Crystal; Case; Functional; Remark; Result
Ta(NMe2)5 adsorbed on β-Si3N4(0001) with 6.0 NH2 and 6.0 NH per nm²; 0.67 intact molecules per nm²; r2SCAN+rVV10; not checked against measurements; adsorption energy (negative if bound) -0.73 eV
SiH(NMe2)3 adsorbed on fluorinated α-Al2O3(0001), with 15.3 bridging F per nm²; 0.73 intact molecules per nm²; HSE06-D3//r2SCAN+rVV10; not checked against measurements; adsorption energy (negative if bound) -0.60 eV
Si0.5Ge0.5(100)-(2×1) with Cl-capped dimers (one Cl per dimer atom) and adsorbed GeH4; 0.82 intact molecules per nm²; ωB97M-V//r2SCAN+rVV10; "not checked against measurements; one random arrangement of the alloy"; adsorption energy (negative if bound) -0.16 eV
PF3 adsorbed on Ru(0001) with a precoverage of 5.9 CO nm⁻²; 1.02 nm² surface supercell; r2SCAN+rVV10//rev-vdW-DF2; the same calculation in rev-vdW-DF2 missed its lab check on clean surfaces; "adsorption energy (negative if bound) -2.17 eV; change in adsorption energy from the clean surface (positive if weaker) 0.07 eV"
CH2NH adsorbate on the Al/Co-terminated CoAl(110) facet; -; RPBE//rev-vdW-DF2; the same calculation in rev-vdW-DF2 missed its lab check; "adsorption energy (negative if bound) -1.11 eV; formation energy (against CH4(g), NH3(g) and H2(g)) 1.35 eV"
NH adsorbed on the clean, buckled-dimer Ge(100)-p(2×2) surface; 0.78 intact molecules per nm²; rev-vdW-DF2//r2SCAN+rVV10; "the same calculation in r2SCAN+rVV10 missed its lab check; at best metastable, as a reacted form is lower in r2SCAN+rVV10"; adsorption energy (negative if bound) -3.77 eV
HfF4 adsorbed on hydroxylated monoclinic HfO2(-111), with 2.3 terminal OH and 2.3 bridging OH per nm²; coverage 0.76 per nm², intact; RPBE-D3//r2SCAN+rVV10; not checked against measurements; adsorption energy (negative if bound) -2.44 eV
NH3 adsorbed on bare 4H-SiC(11-20); coverage 0.93 per nm², intact; r2SCAN+rVV10; this method missed its lab check; adsorption energy (negative if bound) -2.37 eV
HCl(ads) on N-precovered Rh(111) with an N areal density of 6.0 × 10^14 cm⁻²; 1.01 nm² surface supercell; r2SCAN+rVV10//rev-vdW-DF2; "the same calculation in rev-vdW-DF2 missed its lab check on clean surfaces; the layer has a lower arrangement that the search missed; the slab's lower magnetic state isn't used"; "adsorption energy (negative if bound) -0.67 eV; change in adsorption energy from the clean surface (positive if weaker) -0.23 eV"
EtI adsorbed on amorphous SiO2 with 2.1 OSiMe3 and 2.1 OH per nm²; 0.69 intact molecules per nm²; rev-vdW-DF2//r2SCAN+rVV10; "not checked against measurements; distant slab atoms move, so it may depend on the cell's size; one small patch, and a learned potential made the glass; the surface is metastable, as it has a lower form"; adsorption energy (negative if bound) -0.44 eV
GeCl4 on Si(100)-(2×1) with each dimer atom capped by a single H; 0.85 intact molecules per nm²; r2SCAN+rVV10; "not checked against measurements; at best metastable, as a reacted form is lower in r2SCAN+rVV10"; adsorption energy (negative if bound) -0.33 eV
CH4 adsorbed on the O-precovered (14.5 nm⁻²), Si-terminated (112) surface of tetragonal MoSi2; 1.24 nm² surface supercell; r2SCAN+rVV10//rev-vdW-DF2; "the same calculation in rev-vdW-DF2 missed its lab check on clean surfaces; the surface itself rearranges; the layer has a lower arrangement that the search missed; may include a further rebuilding of the surface"; "adsorption energy (negative if bound) -0.22 eV; change in adsorption energy from the clean surface (positive if weaker) -0.08 eV"
CH4 on the Si-terminated (111) surface of NiSi2; -; RPBE//rev-vdW-DF2; the same calculation in rev-vdW-DF2 missed its lab check; adsorption energy (negative if bound) 0.05 eV
ZnEt2 adsorbed on bare Co(0001); coverage 0.68 per nm², intact; r2SCAN+rVV10; "this method missed its lab check; at best metastable, as a reacted form is lower in r2SCAN+rVV10"; adsorption energy (negative if bound) -1.47 eV
SiCl4 on rutile-phase SnO2(110) bearing 4.7 singly coordinated OH and 4.7 bridging OH per nm²; 0.78 intact molecules per nm²; RPBE-D3//r2SCAN+rVV10; "not checked against measurements; depends on the slab's thickness"; adsorption energy (negative if bound) -0.40 eV
HfCl4 adsorbed on a free monolayer of h-BN; coverage 0.74 per nm², intact; ωB97M-V//r2SCAN+rVV10; not checked against measurements; adsorption energy (negative if bound) -0.48 eV
HfCl4(ads) on TiN(111) with NH termination, one NH on every next nitrogen lattice site; 1.08 intact molecules per nm²; vdW-DF2; "not checked against measurements; an idealized termination"; adsorption energy (negative if bound) -0.56 eV
Ge2H6(ads) on clean Cu(111); 1.14 intact molecules per nm²; rev-vdW-DF2; "the same calculation in r2SCAN+rVV10 missed its lab check; partly dissociated, with a bond stretched by over 18%; at best metastable, as a reacted form is lower in r2SCAN+rVV10"; adsorption energy (negative if bound) -0.88 eV
TiCl4 adsorbed on GaAs(110) with one OH on each top Ga and one H on each top As; 0.74 intact molecules per nm²; RPBE-D3//r2SCAN+rVV10; "not checked against measurements; the surface is metastable, as it has a lower form; at best metastable, as a reacted form is lower in r2SCAN+rVV10"; adsorption energy (negative if bound) -0.98 eV
SiCl2 adsorbed on Si-terminated PtSi(011) (axes b < a < c); -; RPBE//rev-vdW-DF2; the same calculation in rev-vdW-DF2 missed its lab check; "adsorption energy (negative if bound) -1.39 eV; formation energy (against HCl(g), SiH4(g) and H2(g)) -1.47 eV"
Al(CH3)3 on Al-terminated gamma-TiAl(110); -; RPBE//rev-vdW-DF2; "the same calculation in rev-vdW-DF2 missed its lab check; some starts fell apart, so it may be short-lived"; "adsorption energy (negative if bound) -0.14 eV; formation energy (against Al(s), CH4(g) and H2(g)) 1.96 eV"
CO on the Si-terminated (10-12) surface of NbSi2; -; r2SCAN+rVV10//rev-vdW-DF2; the same calculation in rev-vdW-DF2 missed its lab check; "adsorption energy (negative if bound) -1.46 eV; formation energy (against CH4(g), H2O(g) and H2(g)) 1.61 eV"
hexafluoroacetylacetone (enol) adsorbed on bare Ir(111); coverage 0.98 per nm², intact; r2SCAN+rVV10; this method missed its lab check; adsorption energy (negative if bound) -2.06 eV
acetylacetone (enol) adsorbed on bare RuAl(110); coverage 1.00 per nm², intact; vdW-DF2; the same calculation in r2SCAN+rVV10 missed its lab check; adsorption energy (negative if bound) -0.46 eV